* Ba<sub>2</sub>SrTi<sub>3</sub>O<sub>9</sub> (P4mm, No. 99), biaxially strained by +0.5% in the (100) plane: DFT-PBE c-axis length 12.50 Å, crystallographic density D<sub>x</sub> 5.453 g/cm^3, mean nearest-neighbour distance 2.083 Å, shortest Sr–neighbor distance in the first coordination shell 2.684 Å, distance from strontium to the furthest atom in its first coordination sphere 2.949 Å, lattice strain Δd/d<sub>0</sub> of the (100) planes -0.345 %
* germanane (GeH) (P-3m1, No. 164): r2SCAN+rVV10 (remark: doubtful: two programs disagree under rev-vdW-DF2) c-axis length 4.882 Å
* AlCu (R-3m, No. 166), biaxially strained by +0.5% in the (10-10) plane: DFT-PBE c-axis length 25.10 Å, crystallographic density D<sub>x</sub> 5.341 g/cm^3, mean nearest-neighbour distance 2.571 Å, shortest Al–neighbor distance in the first coordination shell 2.571 Å, distance from aluminum to the furthest atom in its first coordination sphere 2.844 Å, lattice strain Δd/d<sub>0</sub> of the (10-10) planes -0.626 %; vs measured: unstrained AlCu (body-centered orthorhombic): density 5.13 g/cm³
* AsB<sub>3</sub> (Cm, No. 8): rVV10 (remark: doubtful) c-axis length 4.236 Å